Computed values

4H-CSi, Cr interstitial defect, 4H polytype, charge +1, 1 unpaired electron(s), no free-carrier scattering, 1×10²⁰ defects/cm³, direction-averaged; PBEsol (partly with r2SCAN force constants) + T-matrix and Boltzmann transport (remark: the same calculation in r2SCAN missed its lab check on dopants that give free carriers; the defect's scattering is probably a little low; leaves out scattering by the defect's spin or reorientation); reduction in lattice thermal conductivity at 300 K 49 %; additional thermal resistivity at 300 K 2.2 m K/kW